compound	space group	system	theory	remark	E_surf [J/m²]
Ba2Y2Bi2S	I4/mmm	(100) surface, 12.9 Å film	HSE12s	doubtful: it includes the strain energy of another functional's geometry	0.56